Computed values

Crystal  Symmetry  Case  Theory  Remark  Result
Sb substituting for Hf in free-standing monolayer 1T-HfS2  -  -  rev-vdW-DF2  a lower bound, as the guest's own compounds aren't counted; not checked against measurements  formation energy when neutral (Hf-rich, with Sb from solid Sb) 4.81 eV; formation energy when neutral (S-rich, with Sb from solid Sb) 0.10 eV
bare Cu(111)  -  band of the skeletal bend at CH bonded to two C and Ru (mixed with the antisymmetric Ru-C stretch of CH bonded to two C and Ru; 2 modes per cell) at the reacting site after the step RuCp2 → Ru(C5H5)* + C5H5*, 0.9 nm² cell  rev-vdW-DF2  not checked against measurements; the product may have lower forms  infrared intensity (per cell, field normal to the surface) 0.1 km/mol
2H-aluminum nitride  -  Mg dopant on an Al site paired with a Be dopant on an Al site, charge -1, spin 1/2, about Cs symmetry, nucleus: Al with 4 N at 1.87 to 1.90 Å, 1.9 Å from the atom with the most spin, mean of 2 alike  DD-PBE0 on HSE06 geometries  -  quadrupole coupling eQVzz/h of ²⁷Al 3.40 MHz; net spin on the atom (in its Voronoi cell) -0.002 electrons
ZrSiO4 (zirconium orthosilicate)  I41/amd  Y dopant on a Zr site paired with an Al dopant on a Si site, charge -1, spin 1/2, about Cs symmetry, nucleus: O with 1 Al at 1.80 Å, 1 Zr at 2.28 Å and 1 Y at 2.30 Å, with the most spin  DD-PBE0 on HSE06 geometries  -  isotropic ¹⁷O hyperfine coupling a -44.2 MHz; axial ¹⁷O hyperfine coupling b (A∥ = a + 2b) -129 MHz; quadrupole coupling eQVzz/h of ¹⁷O -15.5 MHz; net spin on the atom (in its Voronoi cell) 0.875 electrons
C54 TiSi2 with Ru substituted on Ti sites at the (113) twin boundary  -  substituting on the most compressed Ti site, one solute atom per 0.72 nm², with a the shortest axis and c the longest  DFT (r2SCAN)  not checked against measurements  segregation energy from a substitutional site in bulk TiSi2 (negative if bound) 0.34 eV
zinc blende gallium(III) arsenide  -  interstitial H atom paired with a Ga antisite on the As site, charge -1, Cs symmetry, atom: the defect's H, with 2 Ga as neighbours  DFT (r2SCAN)  the cell may be too small  bond angle Ga-H-Ga 130 degrees
argutite (germania)  -  N dopant on an O site paired with a N dopant on an O site, charge +1, spin 1/2, about C1 symmetry, nucleus: Ge with 5 O at 1.86 to 1.94 Å and 1 N at 1.96 Å, 2.74 Å from the atom with the most spin  PBEsol on HSE06 geometries  this charge is never the stable one  quadrupole coupling eQVzz/h of ⁷³Ge 28.7 MHz; net spin on the atom (in its Voronoi cell) 0.014 electrons
an adlayer of NO on Al/Cu-terminated θ-CuAl2(101)  -  1.41 nm² cell  RPBE//rev-vdW-DF2  not checked against measurements; the surface itself rearranges; at best metastable in rev-vdW-DF2  mean adsorption energy per adsorbate (negative if bound) (2.8 per nm²) -2.09 eV; mean adsorption energy per adsorbate (negative if bound) (7.1 per nm²) -1.82 eV; mean adsorption energy per adsorbate (negative if bound) (8.5 per nm²) -1.48 eV
single O vacancy near where HfO2 meets the Ga-terminated (001) face of GaAs  -  1.1 Å into the amorphous HfO2 from interface 2, the lower cation-terminated (001) face of GaAs against HfO2, at a site bonded to 1 Ga + 2 Hf  hybrid DFT (HSE06)  one site in one model; one charge is only metastable; includes a wider rearrangement of the stack; the defect moves or rebonds away from this site; not converged with the cell's size; a lower structure may be missing; this method missed its lab check  transition level above valence band of amorphous HfO2 (+2/0) 4.19 eV; transition level below conduction band of amorphous HfO2 (+2/0) 1.37 eV
In-Ga-O in the amorphous phase (In:Ga at. ratio 3:1)  -  O atom (bonded to 3 In and 1 Ga at 1.95 to 2.45 Å), defect-free, melt-quenched sample 7  r²SCAN with semicore states  such values missed their lab check; a learned potential made the glass  quadrupole coupling C_Q of ¹⁷O -1.93 MHz
SiBr2CH3* on Si-terminated Mo5Si3(110)  -  -  rev-vdW-DF2  -  shortest bond from adsorbate Si to surface Mo 2.50 Å; shortest bond from adsorbate Br to surface Mo 2.76 Å; C-H bond length within the adsorbate 1.10 Å; C-Si bond length within the adsorbate 1.88 Å; longest Si-Br bond length within the adsorbate 2.39 Å
amorphous indium gallium zinc oxide with an atomic ratio of In:Ga:Zn = 3:1:1  -  O atom (bonded to 3 In and 1 Zn; 2.59 Å from the defect) at an O vacancy holding two H (charge 0; as two H on metals; the missing O was bonded to 4 In; nearest metals In at 2.1 Å, In at 2.2 Å, In at 2.4 Å, In at 2.6 Å and In at 3.8 Å)  HSE06 on r²SCAN geometries  such values missed their lab check; a learned potential made the glass; the structure isn't a minimum in HSE06  quadrupole coupling C_Q of ¹⁷O 2.49 MHz